Calculated properties

r²SCAN+rVV10 gives the reaction NH3(g) + CH3* → NH2* + CH4(g) (exchange with a surface group; the molecule's H atom bonds to the surface group's C atom, and the rest of the molecule stays on the surface) at a surface Ga atom on otherwise H-terminated GaN(0001) slab with its in-plane lattice constants strained by −3.0% (fractional H surface coverage 0.75, Ga-H at a neighbouring site, slab supercell with 0.99 nm² surface area per side) a Bader partial charge of the reacting gallium atom at the transition state of 1.65 e, a Bader partial charge of the reacting carbon atom at the transition state of -0.42 e, a Bader partial charge of the reacting nitrogen atom at the transition state of -1.27 e and a Bader partial charge of the reacting hydrogen atom at the transition state of 0.32 e.
r²SCAN+rVV10 gives the reaction O-GaCl2* + Sb(SiMe3)3 → O-GaCl(Sb(SiMe3)2)* + SiMe3Cl (ligand swap with a co-reactant; following O-H* + GaCl3 → O-GaCl2* + HCl; the grafted Ga is bonded to one O and one OH of the surface) on α-cristobalite SiO2(101) with 4.9 single silanols per nm² (1.63 nm² cell) a Bader partial charge of the reacting gallium atom at the transition state of 1.33 e, a Bader partial charge of the reacting chlorine atom at the transition state of -0.65 e, a Bader partial charge of the reacting antimony atom at the transition state of -0.50 e and a Bader partial charge of the reacting silicon atom at the transition state of 2.66 e.
r²SCAN+rVV10 gives the etch step *GaCl2 + Cl2(g) → *GaCl2-Cl + Cl (on 1 As), where Cl is shared with Ga (Cl2 splitting its Cl-Cl bond; once the site has reacted with 2 Cl2) on bare (110) surface of GaAs (simulation box with 1.35 nm² in-plane area) (remark: the molecule first splits at other atoms; the saddle covers only a later part of the step; charges from the smooth valence density) a Bader effective charge of the reacting Ga atom at the reaction's saddle point of 1.32 e and a Bader effective charge of the reacting As atom at the reaction's saddle point of -0.45 e.